Calculated properties

amorphous mixed oxide of indium, gallium and zinc in the atomic proportions 1:3:6, O atom (bonded to 1 Ga and 3 Zn; 3.15 Å from the defect) at an O vacancy (charge 0; the missing O was bonded to 1 Ga and 3 Zn; nearest metals Zn at 1.5 Å, Ga at 1.5 Å, Zn at 2.0 Å, Zn at 2.3 Å and Zn at 3.4 Å); r2SCAN (remark: not checked against measurements; a learned potential made the glass; with the core hole its sign may differ); O 1s binding energy shift in the initial-state approximation, relative to the O mean in the pristine film 0.32 eV; change in the atom's initial-state O 1s binding energy on introducing the defect 0.18 eV
amorphous mixed oxide of indium, gallium and zinc in the atomic proportions 10:1:1, O atom (bonded to 3 In and 1 Zn; 3.86 Å from the defect) at interstitial H (charge +1; as a hydroxyl; nearest metals In at 2.6 Å, In at 2.7 Å, In at 2.7 Å, Ga at 2.9 Å and In at 3.0 Å); r2SCAN (remark: not checked against measurements; a learned potential made the glass; without the cell's charged background, about 0.2 eV higher per unit of positive charge; with the core hole its sign may differ); O 1s binding energy shift in the initial-state approximation, relative to the O mean in the pristine film -0.25 eV; change in the atom's initial-state O 1s binding energy on introducing the defect -0.03 eV
amorphous Ga-Zn oxide (Ga:Zn = 1:5), O atom (bonded to 2 Ga and 2 Zn; 3.09 Å from the defect) at an O vacancy (charge 0; the missing O was bonded to 1 Ga and 3 Zn; nearest metals Zn at 1.3 Å, Zn at 1.6 Å, Zn at 1.8 Å, Ga at 2.3 Å and Zn at 3.3 Å); r2SCAN (remark: not checked against measurements; a learned potential made the glass; with the core hole its sign may differ); O 1s binding energy shift in the initial-state approximation, relative to the O mean in the pristine film 0.61 eV; change in the atom's initial-state O 1s binding energy on introducing the defect -0.16 eV
amorphous mixed oxide of indium, gallium and zinc in the atomic proportions 4:2:3, O atom (bonded to 1 In and 3 Zn; to 1 In, 1 Ga and 2 Zn without the defect; 3.92 Å from the defect) at an O vacancy holding two H (charge +2; as one H on metal and a hydroxyl; the missing O was bonded to 1 In, 1 Ga and 2 Zn; nearest metals Ga at 1.8 Å, Zn at 2.1 Å, In at 2.5 Å, Zn at 2.9 Å and Zn at 3.5 Å); r2SCAN (remark: not checked against measurements; a learned potential made the glass; without the cell's charged background, about 0.2 eV higher per unit of positive charge; with the core hole its sign may differ); O 1s binding energy shift in the initial-state approximation, relative to the O mean in the pristine film -0.15 eV; change in the atom's initial-state O 1s binding energy on introducing the defect 0.42 eV
amorphous In-Zn-O with In:Zn = 5:1, O atom (bonded to 3 In; 3.49 Å from the defect) at an O vacancy (charge +2; the missing O was bonded to 3 In and 1 Zn; nearest metals Zn at 2.5 Å, In at 2.6 Å, In at 2.7 Å, In at 2.7 Å and In at 3.0 Å); r2SCAN (remark: not checked against measurements; a learned potential made the glass; without the cell's charged background, about 0.2 eV higher per unit of positive charge; with the core hole its sign may differ); O 1s binding energy shift in the initial-state approximation, relative to the O mean in the pristine film 0.53 eV; change in the atom's initial-state O 1s binding energy on introducing the defect 0.18 eV
amorphous mixed oxide of indium, gallium and zinc in the atomic proportions 1:3:2, O atom (neighbours Ga at 1.88 Å (which has 5 O), In at 2.10 Å (5 O), In at 2.18 Å (6 O)), undefected host, quenched structure no. 3; r2SCAN (remark: not checked against measurements; a learned potential made the glass); O 1s binding energy shift in the initial-state approximation, relative to the O mean in the pristine film -0.02 eV
amorphous mixed oxide of indium, gallium and zinc in the atomic proportions 2:1:3, O atom (bonded to 2 In and 1 Ga; 3.48 Å from the defect) at an O vacancy (charge +2; the missing O was bonded to 2 In and 2 Zn; nearest metals Zn at 2.5 Å, Zn at 2.5 Å, In at 2.5 Å, In at 3.0 Å and Zn at 3.1 Å); r2SCAN (remark: not checked against measurements; a learned potential made the glass; without the cell's charged background, about 0.2 eV higher per unit of positive charge; with the core hole its sign may differ); O 1s binding energy shift in the initial-state approximation, relative to the O mean in the pristine film 0.57 eV; change in the atom's initial-state O 1s binding energy on introducing the defect 0.51 eV
amorphous Ga-Zn-O with Ga:Zn = 1:1, O atom (bonded to 1 Ga and 2 Zn; 3.42 Å from the defect) at an O vacancy holding one H (charge -1; as H on metal; the missing O was bonded to 2 Ga and 2 Zn; nearest metals Ga at 1.5 Å, Ga at 1.6 Å, Zn at 1.9 Å, Zn at 2.4 Å and Zn at 2.9 Å); r2SCAN (remark: not checked against measurements; a learned potential made the glass; metals trap two of the electrons, and in HSE06 such forms are almost never as stable as charge +1; without the cell's charged background, about 0.2 eV higher per unit of positive charge; with the core hole its sign may differ); O 1s binding energy shift in the initial-state approximation, relative to the O mean in the pristine film -0.63 eV; change in the atom's initial-state O 1s binding energy on introducing the defect -0.21 eV
InGaZnO₄ with an amorphous structure, O atom (bonded to 1 In, 1 Ga and 1 Zn; 2.98 Å from the defect) at an O vacancy holding one H (charge -1; as H on metal; the missing O was bonded to 1 In, 2 Ga and 1 Zn; nearest metals Zn at 1.8 Å, Ga at 2.2 Å, Ga at 2.4 Å, In at 2.5 Å and Ga at 2.9 Å); r2SCAN (remark: not checked against measurements; a learned potential made the glass; it may ionize in a larger cell; metals trap two of the electrons, and in HSE06 such forms are almost never as stable as charge +1; includes a lasting rearrangement of the glass; without the cell's charged background, about 0.2 eV higher per unit of positive charge; with the core hole its sign may differ); O 1s binding energy shift in the initial-state approximation, relative to the O mean in the pristine film -0.05 eV; change in the atom's initial-state O 1s binding energy on introducing the defect 0.11 eV
amorphous mixed oxide of indium, gallium and zinc in the atomic proportions 3:1:2, O atom (bonded to 3 In and 1 Zn; 2.43 Å from the defect) at interstitial H (charge +1; as a hydroxyl; nearest metals In at 2.6 Å, In at 2.7 Å, In at 2.8 Å, Ga at 2.8 Å and In at 2.9 Å); r2SCAN (remark: not checked against measurements; a learned potential made the glass; without the cell's charged background, about 0.2 eV higher per unit of positive charge; with the core hole its sign may differ); O 1s binding energy shift in the initial-state approximation, relative to the O mean in the pristine film 0.10 eV; change in the atom's initial-state O 1s binding energy on introducing the defect 0.17 eV
amorphous mixed oxide of indium, gallium and zinc in the atomic proportions 3:2:1, O atom (bonded to 3 In and 1 Zn; 3.68 Å from the defect) at interstitial H (charge +1; as a hydroxyl; nearest metals Zn at 2.4 Å, Ga at 2.5 Å, In at 2.6 Å, In at 2.9 Å and Ga at 3.0 Å); r2SCAN (remark: not checked against measurements; a learned potential made the glass; without the cell's charged background, about 0.2 eV higher per unit of positive charge; with the core hole its sign may differ); O 1s binding energy shift in the initial-state approximation, relative to the O mean in the pristine film 0.12 eV; change in the atom's initial-state O 1s binding energy on introducing the defect 0.10 eV
amorphous Ga-Zn-O with Ga:Zn = 5:1, O atom (bonded to 2 Ga and 1 Zn; 3.61 Å from the defect) at interstitial H (charge -1; as H on metal; nearest metals Ga at 1.5 Å, Ga at 2.0 Å, Ga at 3.2 Å, Zn at 3.3 Å and Ga at 3.6 Å); r2SCAN (remark: not checked against measurements; a learned potential made the glass; usually not the lowest form at this charge; includes a lasting rearrangement of the glass; without the cell's charged background, about 0.2 eV higher per unit of positive charge; with the core hole its sign may differ); O 1s binding energy shift in the initial-state approximation, relative to the O mean in the pristine film -0.42 eV; change in the atom's initial-state O 1s binding energy on introducing the defect 0.00 eV
amorphous mixed oxide of indium, gallium and zinc in the atomic proportions 3:1:1, O atom (bonded to 1 In and 3 Zn; 3.80 Å from the defect) at an O vacancy holding one H (charge +1; as H on metal; the missing O was bonded to 2 In and 1 Zn; nearest metals In at 1.8 Å, Zn at 1.9 Å, In at 2.1 Å, In at 3.3 Å and Zn at 3.4 Å); r2SCAN (remark: not checked against measurements; a learned potential made the glass; includes a lasting rearrangement of the glass; without the cell's charged background, about 0.2 eV higher per unit of positive charge; with the core hole its sign may differ); O 1s binding energy shift in the initial-state approximation, relative to the O mean in the pristine film -0.17 eV; change in the atom's initial-state O 1s binding energy on introducing the defect -0.02 eV
amorphous In-Ga-Zn oxide (In:Ga:Zn = 1:2:1), O atom (bonded to 2 In and 1 Ga; 3.07 Å from the defect) at an O vacancy holding one H (charge -1; as H on metal; the missing O was bonded to 3 In and 1 Ga; nearest metals Ga at 2.3 Å, In at 2.3 Å, In at 2.4 Å, In at 2.5 Å and Zn at 3.1 Å); r2SCAN (remark: not checked against measurements; a learned potential made the glass; it may ionize in a larger cell; metals trap two of the electrons, and in HSE06 such forms are almost never as stable as charge +1; includes a lasting rearrangement of the glass; without the cell's charged background, about 0.2 eV higher per unit of positive charge; with the core hole its sign may differ); O 1s binding energy shift in the initial-state approximation, relative to the O mean in the pristine film -0.33 eV; change in the atom's initial-state O 1s binding energy on introducing the defect -0.03 eV
amorphous In-Ga-O with In:Ga = 3:1, O atom (bonded to 3 In and 1 Ga; to 4 In without the defect; 1.76 Å from the defect) at an O vacancy (charge +2; the missing O was bonded to 3 In and 1 Ga; nearest metals Ga at 1.9 Å, In at 2.3 Å, In at 2.5 Å, In at 2.5 Å and In at 3.4 Å); r2SCAN (remark: not checked against measurements; a learned potential made the glass; includes a lasting rearrangement of the glass; without the cell's charged background, about 0.2 eV higher per unit of positive charge; with the core hole its sign may differ); O 1s binding energy shift in the initial-state approximation, relative to the O mean in the pristine film 0.32 eV; change in the atom's initial-state O 1s binding energy on introducing the defect 0.28 eV
amorphous mixed oxide of indium, gallium and zinc in the atomic proportions 2:1:1, O atom (bonded to 1 In, 1 Ga and 1 Zn; 3.88 Å from the defect) at an O vacancy holding one H (charge +1; as H on metal; the missing O was bonded to 2 In and 2 Zn; nearest metals Zn at 1.8 Å, Zn at 2.0 Å, In at 2.3 Å, In at 2.6 Å and Ga at 3.4 Å); r2SCAN (remark: not checked against measurements; a learned potential made the glass; without the cell's charged background, about 0.2 eV higher per unit of positive charge; with the core hole its sign may differ); O 1s binding energy shift in the initial-state approximation, relative to the O mean in the pristine film -0.17 eV; change in the atom's initial-state O 1s binding energy on introducing the defect 0.02 eV
amorphous mixed oxide of indium, gallium and zinc in the atomic proportions 5:1:6, O atom (bonded to 4 Zn; 3.76 Å from the defect) at an O vacancy holding one H (charge +1; as H on metal; the missing O was bonded to 1 In, 1 Ga and 2 Zn; nearest metals Zn at 1.9 Å, In at 2.0 Å, Ga at 2.9 Å, Zn at 3.5 Å and Zn at 3.6 Å); r2SCAN (remark: not checked against measurements; a learned potential made the glass; includes a lasting rearrangement of the glass; without the cell's charged background, about 0.2 eV higher per unit of positive charge; with the core hole its sign may differ); O 1s binding energy shift in the initial-state approximation, relative to the O mean in the pristine film 0.18 eV; change in the atom's initial-state O 1s binding energy on introducing the defect 0.52 eV
amorphous mixed oxide of indium, gallium and zinc in the atomic proportions 4:1:1, O atom (bonded to 2 In, 1 Ga and 1 Zn; 3.66 Å from the defect) at interstitial H (charge -1; as a hydroxyl; nearest metals Ga at 2.5 Å, In at 2.6 Å, In at 2.7 Å, Ga at 2.8 Å and In at 3.1 Å); r2SCAN (remark: not checked against measurements; a learned potential made the glass; metals trap two of the electrons, and in HSE06 such forms are almost never as stable as charge +1; includes a lasting rearrangement of the glass; without the cell's charged background, about 0.2 eV higher per unit of positive charge; with the core hole its sign may differ); O 1s binding energy shift in the initial-state approximation, relative to the O mean in the pristine film 0.26 eV; change in the atom's initial-state O 1s binding energy on introducing the defect -0.02 eV
amorphous In-Zn-O with In:Zn = 2:1, O atom (bonded to 1 In and 3 Zn; 3.61 Å from the defect) at interstitial H (charge -1; as a hydroxyl; nearest metals Zn at 2.5 Å, Zn at 2.6 Å, In at 2.6 Å, In at 2.6 Å and In at 2.8 Å); r2SCAN (remark: not checked against measurements; a learned potential made the glass; it may ionize in a larger cell; metals trap two of the electrons, and in HSE06 such forms are almost never as stable as charge +1; includes a lasting rearrangement of the glass; without the cell's charged background, about 0.2 eV higher per unit of positive charge; with the core hole its sign may differ); O 1s binding energy shift in the initial-state approximation, relative to the O mean in the pristine film -0.29 eV; change in the atom's initial-state O 1s binding energy on introducing the defect -0.52 eV
amorphous In2O3, O atom (bonded to 4 In; 2.73 Å from the defect) at an O vacancy holding two H (charge 0; as two H on metals; the missing O was bonded to 4 In; nearest metals In at 2.0 Å, In at 2.2 Å, In at 2.3 Å, In at 2.6 Å and In at 3.7 Å); r2SCAN (remark: not checked against measurements; a learned potential made the glass; with the core hole its sign may differ); O 1s binding energy shift in the initial-state approximation, relative to the O mean in the pristine film 0.11 eV; change in the atom's initial-state O 1s binding energy on introducing the defect 0.19 eV
amorphous mixed oxide of indium, gallium and zinc in the atomic proportions 2:1:2, O atom (bonded to 3 In and 1 Zn; 3.78 Å from the defect) at interstitial H (charge -1; as a hydroxyl; nearest metals Ga at 2.3 Å, In at 2.4 Å, In at 2.6 Å, Zn at 2.7 Å and In at 2.9 Å); r2SCAN (remark: not checked against measurements; a learned potential made the glass; metals trap two of the electrons, and in HSE06 such forms are almost never as stable as charge +1; without the cell's charged background, about 0.2 eV higher per unit of positive charge; with the core hole its sign may differ); O 1s binding energy shift in the initial-state approximation, relative to the O mean in the pristine film -0.03 eV; change in the atom's initial-state O 1s binding energy on introducing the defect -0.13 eV
amorphous In-Ga-O with In:Ga = 1:2, O atom (bonded to 2 In and 2 Ga; 3.09 Å from the defect) at an O vacancy holding one H (charge -1; as H on metal; the missing O was bonded to 2 In and 1 Ga; nearest metals Ga at 1.5 Å, In at 2.0 Å, In at 2.4 Å, Ga at 3.0 Å and Ga at 3.4 Å); r2SCAN (remark: not checked against measurements; a learned potential made the glass; metals trap two of the electrons, and in HSE06 such forms are almost never as stable as charge +1; without the cell's charged background, about 0.2 eV higher per unit of positive charge; with the core hole its sign may differ); O 1s binding energy shift in the initial-state approximation, relative to the O mean in the pristine film 0.36 eV; change in the atom's initial-state O 1s binding energy on introducing the defect -0.12 eV
amorphous In-Ga-O with In:Ga = 1:1, O atom (bonded to 2 In and 1 Ga; 3.91 Å from the defect) at interstitial H (charge -1; as H on metal; nearest metals Ga at 1.5 Å, In at 1.9 Å, In at 3.1 Å, Ga at 3.2 Å and Ga at 3.2 Å); r2SCAN (remark: not checked against measurements; a learned potential made the glass; usually not the lowest form at this charge; without the cell's charged background, about 0.2 eV higher per unit of positive charge; with the core hole its sign may differ); O 1s binding energy shift in the initial-state approximation, relative to the O mean in the pristine film -0.52 eV; change in the atom's initial-state O 1s binding energy on introducing the defect -0.61 eV
amorphous mixed oxide of indium, gallium and zinc in the atomic proportions 5:1:3, O atom (bonded to 4 In; 3.89 Å from the defect) at an O vacancy holding two H (charge +2; as one H on metal and a hydroxyl; the missing O was bonded to 3 In and 1 Ga; nearest metals Ga at 1.8 Å, In at 2.3 Å, In at 2.3 Å, In at 2.3 Å and In at 3.5 Å); r2SCAN (remark: not checked against measurements; a learned potential made the glass; without the cell's charged background, about 0.2 eV higher per unit of positive charge; with the core hole its sign may differ); O 1s binding energy shift in the initial-state approximation, relative to the O mean in the pristine film 0.33 eV; change in the atom's initial-state O 1s binding energy on introducing the defect 0.23 eV